r2SCAN meta-GGA predicts that the barium protactinium oxide Ba6Pa2O11 in #1 (spin-paired calculation) has a volume of 20 Å³/atom.
r2SCAN meta-GGA predicts that the Ca-Pt compound Ca2Pt in #62 has a crystallographic density D_x of 5.86 g cm⁻³, a signed distance to the hull of all other phases (positive above) of 12 meV per atom, an atomisation energy per atom of 4.09 eV atom⁻¹ and a density of states at the Fermi energy of 0.32 per eV per atom.
r2SCANh gives Be3B14 in P1 a crystallographic density D_x of 2.44 g cm⁻³.
r2SCAN+D4 gives copper dichloride in #58 a net magnetic moment μ of 0.0 Bohr magnetons per atom.
r2SCAN+U gives the lithium lanthanum vanadium oxide LiLaVO4 in #129 a net magnetic moment μ of 0.0 Bohr magnetons per atom.
DFT (PBE) predicts that K2SiP2 in #72 has a calculated lowest direct bandgap of 1.74 eV.
r2SCANh gives the radium actinium bismuth oxide Ra2AcBiO6 in #12 a calculated band gap E_g of 3.4 eV.
r2SCAN+rVV10 predicts that ordered CoI0.75Br2.25 in #148 has a net magnetic moment μ of 0.0 Bohr magnetons per atom.
HSE06 hybrid DFT gives the silver cadmium indium selenide AgCd2InSe4 in #121 a calculated lowest direct bandgap of 1.19 eV.
r2SCAN meta-GGA gives the scandium rhodium sulfide ScRhS3 in #148 a volume of 20 Å³/atom.
r2SCAN meta-GGA gives BaSiB2O6 in P212121 a formation energy per atom of -2.9 eV atom⁻¹.
r2SCAN+rVV10 predicts that ordered Hg0.5Cd0.5Te in #26 has a net magnetic moment μ of 0.0 Bohr magnetons per atom.
r2SCAN+rVV10 gives potassium fluoroboratoberyllate in #167 a modulus of rigidity (G) of 42 GPa and an elastic modulus (E) of 101 GPa.
r2SCAN meta-GGA predicts that the gadolinium platinum boride GdPt2B in #180 has a formation energy per atom of -1.0 eV atom⁻¹.
r2SCAN+rVV10 predicts that the barium manganese antimonide BaMn5Sb4 in #119 has an energy lowering from the most stable collinear to a non-collinear spin structure of 4.3 meV per magnetic atom, an energy lowering due to spin noncollinearity with the structure frozen of 3.8 meV per magnetic atom, an energy lowering from the most stable planar or collinear to a non-coplanar spin structure of 0.0 meV per magnetic atom, a stabilization energy of the most stable spin configuration found, collinear or not, relative to the trial's own configuration of 4.3 meV per magnetic atom, an angle between the closest noncollinear magnetic moments of 168 deg and a net magnetic moment per magnetic atom with unconstrained spin directions of 0.49 μB.
r2SCAN meta-GGA gives the vanadium molybdenum boride V2MoB6 in #191 a formation energy per atom of -0.6 eV atom⁻¹.
r2SCAN meta-GGA gives the Mg-Ir-Ga compound MgIrGa in #43 a calculated band gap E_g of 0.0 eV.
DFT (PBE) predicts that K4LiBO4 in #23 has a crystallographic density D_x of 2.62 g cm⁻³, a signed distance to the hull of all other phases (positive above) of 132 meV per atom and an atomisation energy per atom of 4.02 eV atom⁻¹.
r2SCAN meta-GGA predicts that KCuNiO3 in P4122 has a crystallographic density D_x of 4.23 g cm⁻³, a signed distance to the hull of all other phases (positive above) of 43 meV per atom and an atomisation energy per atom of 4.11 eV atom⁻¹.
r2SCAN meta-GGA predicts that BiNbSiO6 in #149 has a r2SCAN-calculated ε_inf of 5.16.
r2SCAN+rVV10 predicts that BaTc2As2 in I4/mmm (remark: the magnetic order is undecided) has a maximum local magnetic moment of 0.75 μB, a saturation magnetization of 0.18 T, an absolute DOS spin polarization at E_F of 7 % and a min(E_non-FM) − E_FM of 1 meV per magnetic atom.
HSE06 hybrid DFT predicts that the sodium thallium lead fluoride Na3Tl3Pb2F10 in #12 has a calculated lowest direct bandgap of 3.86 eV.
r2SCAN meta-GGA gives the vanadium iron aluminum silicide V2Fe4AlSi in #166 a net magnetic moment μ of 0.0 Bohr magnetons per atom.
r2SCAN+rVV10 gives the strontium lead tungsten oxide SrPb2WO6 in #146 a net magnetic moment μ of 0.0 Bohr magnetons per atom.
r2SCAN meta-GGA predicts that the calcium tin phosphide CaSn2P2 in #166 has a volume of 25 Å³/atom.
r2SCAN+rVV10 predicts that Zn3Te2S in #119 has a formation energy per atom of -0.6 eV atom⁻¹.
r2SCAN meta-GGA gives the magnesium nickel oxide Mg3Ni4O8 in #166 a net magnetic moment μ of 0.0 Bohr magnetons per atom.
r2SCAN+U+rVV10 predicts that the cobalt molybdenum bromide CoMoBr6 in #1 (remark: the magnetic order is undecided) has a net magnetic moment μ of 0.1 Bohr magnetons per atom.
DFT (PBE) gives YTaSiO6 in P-1 a volume of 12 Å³/atom.
r2SCAN+U predicts that the sodium titanium fluoride NaTiF3 in #70 has a maximum local magnetic moment of 1.39 μB, a saturation magnetization of 0.00 T and a min(E_non-FM) − E_FM of -25 meV per magnetic atom.
r2SCAN+U predicts that NaNi2TeO6 in C2 has a maximum local magnetic moment of 1.68 μB, a saturation magnetization of 0.00 T and a min(E_non-FM) − E_FM of -2 meV per magnetic atom.
r2SCAN meta-GGA predicts that the cesium silver palladium chloride Cs2AgPdCl5 in #123 has a crystallographic density D_x of 4.04 g cm⁻³, a signed distance to the hull of all other phases (positive above) of -13 meV per atom and an atomisation energy per atom of 3.09 eV atom⁻¹.